Simulation summary

When an Y_Hf–V_O pair at the 180° domain wall lying in the (100) plane of the polar o-phase (Pca2₁) of Hf0.5Zr0.5O2 (cation-ordered with planes alternating along c, tetragonal motif reversed, polar layers in registry, wall area per complex 51 Å², charge state +1, constituents at (0, 0, 0) and (0.25, -0.25, 0.25) in the nonpolar reference structure, 3-fold site on the O sublattice) is calculated with LDA on r2SCAN+rVV10 geometries (remark: not checked against measurements; uncorrected for its images' field, which can attract the wall), the absolute value of the defect energy difference between the two domains is 0.007 eV.
When an Al_Hf–V_O pair at the 180° domain wall lying in the (100) plane of the polar o-phase (Pca2₁) of Hf0.5Zr0.5O2 (unchanged tetragonal pattern, no offset of the polar layers, alternating (001) cation layers, defect complex of charge +1 at (0, 0, 0) and (0.25, -0.25, -0.25) in the nonpolar parent's unit cell, 3-coordinated O site, one complex per 51 Å² of domain wall) is calculated with HSE06 on r2SCAN+rVV10 geometries (remark: not checked against measurements; uncorrected for its images' field, which can attract the wall), the absolute value of the defect energy difference between the two domains is 0.547 eV.
We ran r2SCAN on r2SCAN+rVV10 geometries on Y substituting for Al at the 180° domain wall on (21-30) in wurtzite AlN (IDB* with kinks every 2½ cells, wall stepping by motion of these kinks, -2% biaxial strain perpendicular to the polar axis, charge state 0, one defect per 81 Å² of wall area) (remark: not checked against measurements) and found that its absolute value of the defect energy difference between the two domains is 0.000 eV.
When an Y_Hf–V_O pair at the 180° domain wall lying in the (100) plane of the polar o-phase (Pca2₁) of HfO2 (tetragonal mode preserved across the wall, polar layers in registry, q = +1, defect pair at (0.5, 0, 0.5) and (0.25, -0.25, 0.75) in the nonpolar parent cell, 3-fold coordinated O site, one pair per 51 Å² of wall) is calculated with r2SCAN on r2SCAN+rVV10 geometries (remark: not checked against measurements; uncorrected for its images' field, which can attract the wall), the absolute value of the defect energy difference between the two domains is 0.119 eV.
We ran PBEsol on r2SCAN+rVV10 geometries on an La_Hf–V_O pair at the 180° domain wall lying in the (100) plane of the polar o-phase (Pca2₁) of HfO2 (with the tetragonal pattern reversed and the polar layers in register, charge +1, defect at (0, 0, 0) and (-0.25, -0.25, -0.25) of the non-polar parent's cell, 3-fold O site, one defect per 51 Å² of wall) (remark: not checked against measurements; the defect changes its form as the wall passes; uncorrected for its images' field, which can attract the wall) and found that its absolute value of the defect energy difference between the two domains is 1.433 eV.
When an Sr_Hf–V_O pair at the 180° domain wall lying in the (100) plane of the polar o-phase (Pca2₁) of HfO2 (with the tetragonal pattern reversed and the polar layers in register, charge 0, defect at (0, 0, 0) and (0.25, -0.25, 0.25) of the non-polar parent's cell, 3-fold O site, one defect per 51 Å² of wall) is calculated with LDA on r2SCAN+rVV10 geometries (remark: not checked against measurements), the absolute value of the defect energy difference between the two domains is 0.010 eV.
When Mg substituting for Al at the 180° domain wall on (10-10) in wurtzite AlN (zigzag IDB* under -2% biaxial strain normal to the polar axis, one defect in charge state -1 per 92 Å² of boundary) is calculated with HSE06 on r2SCAN+rVV10 geometries (remark: not checked against measurements; uncorrected for its images' field, which can attract the wall), the absolute value of the defect energy difference between the two domains is 0.000 eV.
When P substituting for N at the 180° domain wall on (21-30) in wurtzite AlN (IDB* inversion domain boundary, kinks every 2½ unit cells, wall step by motion of these kinks, defect charge 0, 1 defect per 82 Å² of wall) is calculated with r2SCAN+rVV10 (remark: not checked against measurements), the absolute value of the defect energy difference between the two domains is 0.000 eV.
When Gd in place of Hf paired with a vacancy of O at the 180° domain wall on (010) in polar orthorhombic (Pca21) Hf0.5Zr0.5O2 (with the tetragonal pattern reversed and the polar layers in register, which is locally Pbca, cations ordered in planes that alternate along c, charge +1, defect at (0, 0, 0) and (0.25, -0.25, -0.25) of the non-polar parent's cell, 3-fold O site, one defect per 53 Å² of wall) is calculated with LDA on r2SCAN+rVV10 geometries (remark: not checked against measurements; the defect partly reverses its neighbours; the defect changes its form as the wall passes; the defect's form is only metastable; uncorrected for its images' field, which can attract the wall), the absolute value of the defect energy difference between the two domains is 0.273 eV.
When an Y_Zr–V_O pair at the 180° domain wall lying in the (100) plane of the polar o-phase (Pca2₁) of ZrO2 (with the tetragonal pattern reversed and the polar layers in register, charge +1, defect at (0, 0, 0) and (0.25, -0.25, -0.25) of the non-polar parent's cell, 3-fold O site, one defect per 51 Å² of wall) is calculated with LDA on r2SCAN+rVV10 geometries (remark: not checked against measurements; uncorrected for its images' field, which can attract the wall), the absolute value of the defect energy difference between the two domains is 0.101 eV.
We ran HSE06 on r2SCAN+rVV10 geometries on Sr_Zr at the 180° domain wall on (010) in polar orthorhombic ZrO2 (space group Pca2_1) (no sign change of the tetragonal X2⁻ mode, polar layers in register, net charge -2, defect at fractional position (0, 0, 0) of the nonpolar parent, wall area 54 Å² per defect) (remark: not checked against measurements; the periodic cell distorts the wall's potential step; uncorrected for its images' field, which can attract the wall) and found that its absolute value of the defect energy difference between the two domains is 0.001 eV.
We ran HSE06 on r2SCAN+rVV10 geometries on Ta in place of Hf paired with N in place of O at the 180° domain wall on (010) in polar orthorhombic (Pca21) Hf0.5Zr0.5O2 (with the tetragonal pattern kept and the polar layers in register, cations ordered in planes that alternate along c, charge 0, defect at (0, 0, 0) and (0.25, -0.25, 0.25) of the non-polar parent's cell, 3-fold O site, one defect per 53 Å² of wall) (remark: not checked against measurements) and found that its absolute value of the defect energy difference between the two domains is 0.411 eV.
We ran r2SCAN on r2SCAN+rVV10 geometries on V_O at the 180° (100) DW in polar o-phase Hf0.5Zr0.5O2 (Pca2_1) (with the tetragonal pattern reversed and the polar layers in register, cations ordered in planes that alternate along c, charge 0, defect at (0.25, 0.75, 0.25) of the non-polar parent's cell, 3-fold O site, one defect per 51 Å² of wall) (remark: not checked against measurements; the two domains differ here, though by symmetry they shouldn't) and found that its absolute value of the defect energy difference between the two domains is 0.040 eV.
We ran r2SCAN+rVV10 on a proton bound to O at the 180° domain wall on (11-20) in R3c LiTaO3 (Y-type domain wall, defect charge +1, position (0.25, 0.625, 0.875) referred to the paraelectric parent's rhombohedral cell, one defect per 81 Å² in the wall plane) (remark: not checked against measurements; uncorrected for its images' field, which can attract the wall) and found that its absolute value of the defect energy difference between the two domains is 0.007 eV.
We ran HSE06 on r2SCAN+rVV10 geometries on Ta_Li at the 180° (11-20) DW in R3c-LiNbO3 (Y-type domain wall, defect charge +4, position (0.25, 0.25, 0.25) referred to the paraelectric parent's rhombohedral cell, one defect per 82 Å² in the wall plane) (remark: not checked against measurements; uncorrected for its images' field, which can attract the wall) and found that its absolute value of the defect energy difference between the two domains is 0.001 eV.
We ran LDA on r2SCAN+rVV10 geometries on Al_Hf at the 180° domain wall on (100) in polar orthorhombic HfO2 (space group Pca2_1) (no sign change of the tetragonal X2⁻ mode, polar layers in register, net charge -1, defect at fractional position (0.5, 0, 0.5) of the nonpolar parent, wall area 51 Å² per defect) (remark: not checked against measurements; uncorrected for its images' field, which can attract the wall) and found that its absolute value of the defect energy difference between the two domains is 0.003 eV.
When a vacancy of O at the 180° domain wall on (100) in polar orthorhombic (Pca21) ZrO2 (with the tetragonal pattern reversed and the polar layers in register, charge +2, defect at (0.25, 0.25, 0.25) of the non-polar parent's cell, 4-fold O site, one defect per 51 Å² of wall) is calculated with HSE06 on r2SCAN+rVV10 geometries (remark: not checked against measurements; uncorrected for its images' field, which can attract the wall), the absolute value of the defect energy difference between the two domains is 0.001 eV.